Calculated properties

At the LDA level, B2 RuTi [Pm-3m] shows a calculated band gap Eg of 0.0 eV. Experimentally, it has a band gap of 0 eV (B2, a metal, no gap). At the HSE06 level, ZrMnCoSi [F-43m] shows a calculated band gap Eg of 1.5 eV.